With rev-vdW-DF2, we obtain for MoOCl3(ads) → MoCl3(ads) + O(ads) on the Mo(321) surface (remark: it probably has a faster way to split; a reactant or product has no intact minimum; further bonds break past the saddle) a Mo-O distance in the transition state (breaking bond) of 2.69 Å, a magnitude of the transition state's imaginary frequency (rigid slab) of 156 cm-1, a net Bader charge on the adsorbate in the transition state of -2.14 e and a zero-point correction to the forward barrier of -0.03 eV.